DFT results

rock-salt HfN (space group Fm-3m), -1.2% biaxial strain in the (001) plane / optB88-vdW (remark: without LO-TO splitting) / top zone-centre optical mode: 529 cm^-1